Calculated properties

With r2SCAN, we obtain for an O atom (bonded to 3 Ga; 2.37 Å from the defect) at an O vacancy holding two H (charge +2; as one H on metal and a hydroxyl; the missing O was bonded to 1 In, 1 Ga and 2 Zn; nearest metals Zn at 1.9 Å, Zn at 2.0 Å, Ga at 2.2 Å, In at 2.4 Å and Ga at 3.5 Å) in amorphous In-Ga-Zn oxide (In:Ga:Zn = 1:4:1) (remark: not checked against measurements; a learned potential made the glass; the structure isn't a minimum in HSE06; without the cell's charged background, about 0.2 eV higher per unit of positive charge; with the core hole its sign may differ) an initial-state O 1s core-level binding energy shift relative to the O average in the defect-free film of 0.33 eV and an O 1s binding energy shift without final-state effects, relative to the same atom in the absence of the defect of -0.01 eV.
With r2SCAN, we obtain for an O atom (bonded to 2 In and 2 Zn; 2.61 Å from the defect) at interstitial H (charge -1; as H on metal; nearest metals Zn at 2.0 Å, In at 2.0 Å, Zn at 2.0 Å, Zn at 2.3 Å and Zn at 3.1 Å) in non-crystalline In-Zn oxide of metal composition In:Zn = 2:1 (remark: not checked against measurements; a learned potential made the glass; it may ionize in a larger cell; usually not the lowest form at this charge; without the cell's charged background, about 0.2 eV higher per unit of positive charge; with the core hole its sign may differ) an initial-state O 1s core-level binding energy shift relative to the O average in the defect-free film of -0.29 eV and an O 1s binding energy shift without final-state effects, relative to the same atom in the absence of the defect of -0.14 eV.
Calculations on an O atom (bonded to 2 In and 1 Ga; 3.32 Å from the defect) at an O vacancy (charge 0; the missing O was bonded to 1 In and 2 Ga; nearest metals Ga at 1.5 Å, Ga at 1.7 Å, In at 2.7 Å, Ga at 3.3 Å and Zn at 3.6 Å) in amorphous mixed oxide of indium, gallium and zinc in the atomic proportions 3:2:1 with r2SCAN (remark: not checked against measurements; a learned potential made the glass; with the core hole its sign may differ) yield an initial-state O 1s core-level binding energy shift relative to the O average in the defect-free film of 0.04 eV and an O 1s binding energy shift without final-state effects, relative to the same atom in the absence of the defect of -0.14 eV.
With r2SCAN, we obtain for an O atom (of a hydroxyl; neighbours In at 2.17 Å (which has 6 O), Ga at 2.28 Å (6 O), In at 2.35 Å (5 O); H at 0.979 Å; 0.98 Å from the defect) at interstitial H (charge -1; as a hydroxyl; nearest metals In at 2.5 Å, In at 2.7 Å, In at 2.8 Å, Ga at 2.8 Å and Ga at 2.9 Å) in amorphous mixed oxide of indium, gallium and zinc in the atomic proportions 10:1:1 (remark: not checked against measurements; a learned potential made the glass; it may ionize in a larger cell; metals trap two of the electrons, and in HSE06 such forms are almost never as stable as charge +1; without the cell's charged background, about 0.2 eV higher per unit of positive charge; with the core hole its sign may differ) an initial-state O 1s core-level binding energy shift relative to the O average in the defect-free film of 0.45 eV and an O 1s binding energy shift without final-state effects, relative to the same atom in the absence of the defect of 0.13 eV.
Calculations on an O atom (bonded to 2 In and 1 Ga; to 1 In, 1 Ga and 1 Zn without the defect; 2.58 Å from the defect) at an O vacancy with one H 2.2 Å away (charge -1; as H on metal; the missing O was bonded to 2 In and 1 Zn; the metals nearest to the vacant site are Zn at 1.7 Å, In at 2.0 Å, In at 2.4 Å, Zn at 2.9 Å and Ga at 3.5 Å) in amorphous In-Ga-Zn oxide (In:Ga:Zn = 2:1:2) with r2SCAN (remark: not checked against measurements; a learned potential made the glass; metals trap two of the electrons, and in HSE06 such forms are almost never as stable as charge +1; without the cell's charged background, about 0.2 eV higher per unit of positive charge; with the core hole its sign may differ) yield an initial-state O 1s core-level binding energy shift relative to the O average in the defect-free film of -0.15 eV and an O 1s binding energy shift without final-state effects, relative to the same atom in the absence of the defect of 0.24 eV.
With r2SCAN, we obtain for an O vacancy holding one H (charge -1; with two electrons trapped on metals) in amorphous mixed oxide of indium, gallium and zinc in the atomic proportions 1:2:1 (remark: not checked against measurements; a learned potential made the glass; without the cell's charged background, about 0.2 eV higher per unit of positive charge; with the core hole its sign may differ; some sites may ionize in a larger cell; some sites aren't minima in HSE06; some sites include a lasting rearrangement of the glass; most sites are probably less stable than at charge +1) a mean of 28 per-site averages of the initial-state O 1s XPS binding energy shift for oxygen within 4 Å of the defect, with respect to the same atoms in its absence of -0.08 eV, a lowest of 28 per-site averages of the initial-state O 1s XPS binding energy shift for oxygen within 4 Å of the defect, with respect to the same atoms in its absence of -0.27 eV and an initial-state ΔE_B(O 1s) (mean for the defect's O neighbors within 4 Å, referenced to the same atoms in the defect-free cell, highest of 28 sites) of 0.11 eV.
Calculations on an O atom (bonded to 1 Ga and 3 Zn; 3.26 Å from the defect) at an O vacancy with one H 2.4 Å away (charge -1; as H on metal; the missing O was bonded to 1 Ga and 2 Zn; the metals nearest to the vacant site are Ga at 1.4 Å, Zn at 1.6 Å, Zn at 1.7 Å, Ga at 3.3 Å and Ga at 3.4 Å) in amorphous Ga-Zn oxide (Ga:Zn = 1:1) with r2SCAN (remark: not checked against measurements; a learned potential made the glass; metals trap two of the electrons; without the cell's charged background, about 0.2 eV higher per unit of positive charge; with the core hole its sign may differ) yield an initial-state O 1s core-level binding energy shift relative to the O average in the defect-free film of 0.40 eV and an O 1s binding energy shift without final-state effects, relative to the same atom in the absence of the defect of -0.07 eV.
With r2SCAN, we obtain for an O atom (bonded to 2 In and 1 Ga; 3.26 Å from the defect) at an O vacancy (charge +2; the missing O was bonded to 2 In and 1 Ga; nearest metals Ga at 2.0 Å, In at 2.5 Å, In at 3.0 Å, In at 3.2 Å and Ga at 3.4 Å) in non-crystalline In-Ga oxide of metal composition In:Ga = 3:1 (remark: not checked against measurements; a learned potential made the glass; includes a lasting rearrangement of the glass; without the cell's charged background, about 0.2 eV higher per unit of positive charge; with the core hole its sign may differ) an initial-state O 1s core-level binding energy shift relative to the O average in the defect-free film of -0.40 eV and an O 1s binding energy shift without final-state effects, relative to the same atom in the absence of the defect of -0.07 eV.
With r2SCAN, we obtain for an O atom (bonded to 1 In and 3 Ga; 2.41 Å from the defect) at interstitial H (charge +1; as a hydroxyl; nearest metals Ga at 2.4 Å, Ga at 2.5 Å, In at 2.5 Å, Ga at 2.6 Å and In at 2.8 Å) in non-crystalline In-Ga oxide of metal composition In:Ga = 1:2 (remark: not checked against measurements; a learned potential made the glass; without the cell's charged background, about 0.2 eV higher per unit of positive charge; with the core hole its sign may differ) an initial-state O 1s core-level binding energy shift relative to the O average in the defect-free film of 0.68 eV and an O 1s binding energy shift without final-state effects, relative to the same atom in the absence of the defect of 0.03 eV.
Calculations on an O atom (bonded to 1 In, 1 Ga and 1 Zn; 3.76 Å from the defect) at an O vacancy holding one H (charge +1; as H on metal; the missing O was bonded to 1 In, 2 Ga and 1 Zn; nearest metals Ga at 2.0 Å, Zn at 2.1 Å, In at 2.3 Å, Ga at 2.4 Å and Ga at 3.4 Å) in amorphous mixed oxide of indium, gallium and zinc in the atomic proportions 2:3:1 with r2SCAN (remark: not checked against measurements; a learned potential made the glass; includes a lasting rearrangement of the glass; without the cell's charged background, about 0.2 eV higher per unit of positive charge; with the core hole its sign may differ) yield an initial-state O 1s core-level binding energy shift relative to the O average in the defect-free film of -0.47 eV and an O 1s binding energy shift without final-state effects, relative to the same atom in the absence of the defect of 0.07 eV.
With r2SCAN, we obtain for an O atom (neighbours Ga at 1.85 Å (which has 4 O), Ga at 1.88 Å (4 O), Ga at 1.97 Å (4 O); 2.48 Å from the defect) at an O vacancy (charge +2; the missing O was bonded to 4 Ga; nearest metals Ga at 2.1 Å, Ga at 2.3 Å, Ga at 2.4 Å, Ga at 2.7 Å and Ga at 3.1 Å) in non-crystalline In-Ga oxide of metal composition In:Ga = 1:5 (remark: not checked against measurements; a learned potential made the glass; includes a lasting rearrangement of the glass; without the cell's charged background, about 0.2 eV higher per unit of positive charge; with the core hole its sign may differ) an initial-state O 1s core-level binding energy shift relative to the O average in the defect-free film of 0.73 eV and an O 1s binding energy shift without final-state effects, relative to the same atom in the absence of the defect of 0.81 eV.
With r2SCAN, we obtain for an O atom (bonded to 4 Zn; 3.24 Å from the defect) at an O vacancy (charge 0; the missing O was bonded to 4 Zn; nearest metals Zn at 1.6 Å, Zn at 1.7 Å, Zn at 1.8 Å, Zn at 1.8 Å and Ga at 3.5 Å) in amorphous mixed oxide of indium, gallium and zinc in the atomic proportions 1:1:4 (remark: not checked against measurements; a learned potential made the glass; with the core hole its sign may differ) an initial-state O 1s core-level binding energy shift relative to the O average in the defect-free film of 0.12 eV and an O 1s binding energy shift without final-state effects, relative to the same atom in the absence of the defect of 0.07 eV.
Calculations on an O atom (bonded to 4 In; 3.97 Å from the defect) at an O vacancy (charge +2; the missing O was bonded to 4 In; nearest metals In at 2.2 Å, In at 2.4 Å, In at 2.5 Å, In at 2.8 Å and Zn at 3.3 Å) in amorphous mixed oxide of indium, gallium and zinc in the atomic proportions 3:1:1 with r2SCAN (remark: not checked against measurements; a learned potential made the glass; includes a lasting rearrangement of the glass; without the cell's charged background, about 0.2 eV higher per unit of positive charge; with the core hole its sign may differ) yield an initial-state O 1s core-level binding energy shift relative to the O average in the defect-free film of 0.30 eV and an O 1s binding energy shift without final-state effects, relative to the same atom in the absence of the defect of 0.17 eV.
Calculations on an O atom (bonded to 1 In, 1 Ga and 1 Zn; 3.13 Å from the defect) at interstitial H (charge +1; as a hydroxyl; nearest metals Ga at 2.3 Å, In at 2.6 Å, In at 2.8 Å, Ga at 3.1 Å and In at 3.2 Å) in amorphous mixed oxide of indium, gallium and zinc in the atomic proportions 2:1:1 with r2SCAN (remark: not checked against measurements; a learned potential made the glass; includes a lasting rearrangement of the glass; without the cell's charged background, about 0.2 eV higher per unit of positive charge; with the core hole its sign may differ) yield an initial-state O 1s core-level binding energy shift relative to the O average in the defect-free film of -0.33 eV and an O 1s binding energy shift without final-state effects, relative to the same atom in the absence of the defect of 0.02 eV.
Calculations on an O atom (bonded to 2 In and 2 Zn; 3.69 Å from the defect) at an O vacancy (charge 0; the missing O was bonded to 4 Zn; nearest metals Zn at 1.7 Å, Zn at 1.7 Å, Zn at 1.8 Å, Zn at 2.4 Å and Zn at 3.2 Å) in non-crystalline In-Zn oxide of metal composition In:Zn = 1:5 with r2SCAN (remark: not checked against measurements; a learned potential made the glass; with the core hole its sign may differ) yield an initial-state O 1s core-level binding energy shift relative to the O average in the defect-free film of 0.50 eV and an O 1s binding energy shift without final-state effects, relative to the same atom in the absence of the defect of -0.15 eV.
With r2SCAN, we obtain for an O atom (bonded to 2 Ga and 1 Zn; 3.59 Å from the defect) at interstitial H (charge +1; as a hydroxyl; nearest metals Ga at 2.5 Å, Ga at 2.5 Å, Ga at 2.8 Å, Zn at 3.1 Å and Zn at 3.3 Å) in non-crystalline Ga-Zn oxide of metal composition Ga:Zn = 5:1 (remark: not checked against measurements; a learned potential made the glass; without the cell's charged background, about 0.2 eV higher per unit of positive charge; with the core hole its sign may differ) an initial-state O 1s core-level binding energy shift relative to the O average in the defect-free film of 0.07 eV and an O 1s binding energy shift without final-state effects, relative to the same atom in the absence of the defect of 0.16 eV.